Compound  System  Theory  Remark  Result
baddeleyite-type hafnium oxide  Ta(Hf)–Ca(Hf) complex, charge 0, spin 1/2, about C1 symmetry, nucleus: O with 2 Hf at 2.04 to 2.11 Å, 1 O at 2.12 Å and 1 Ca at 2.35 Å, with the most spin  HSE06 hybrid DFT  this charge is never the stable one  site-projected net spin of p character (PAW sphere) 0.511 electrons
oxidative attack of HO₂⁻ on the Si–Si bond of the SiH(SiH₃)₂–SiH₃ cluster model of Si in water  2 additional explicit water molecules, 1 M etchant, stepwise oxidation  ωB97M-V/SMD//B3LYP-D4  this method missed its lab check  electronic energy of the entrance-channel complex relative to the separated-reactant asymptote -31.1 kJ/mol; electronic energy of TS1 (Si–O bond formation) relative to the isolated reactants -28.5 kJ/mol; E(Int) − E(separated reactants), bond intact -47.8 kJ/mol; SCF energy of TS2 relative to the separated reactants, Si-O bond making, Si-Si and O-O bond rupture with H transfer -4.9 kJ/mol; ΔE_elec of the product complex vs. separated reactants -538.3 kJ/mol